Computed values

r²SCAN gives Ca₂AlNbO₆ (No. 87) a mean electron effective mass of 1.39 m_e.

SCAN+rVV10 gives Mg₃O₂Se (No. 9) a mean electron effective mass of 0.26 m_e.